Simulation summary

r2SCAN+rVV10 predicts that the (10-17) surface of rhombohedral NaIn<sub>2</sub>N<sub>2</sub> [R-3m] has a γ<sub>surf</sub> of 0.9 J m-2.

r2SCAN gives CaCo2O4 [Pnma] a formation energy from the elements of -1.9 eV atom⁻¹.

a learned potential, at 300 K with vibrations, on a structure that the potential relaxed and DFT didn't predicts that Cd3Sc2Ge3S12 [P312] has a finite-temperature volume V at 300 K (MLIP, vibrations included) of 29.65 Å³ per atom.

r2SCAN predicts that the (100) surface of kesterite CZGeS has a γ<sub>surf</sub> of 0.8 J m-2.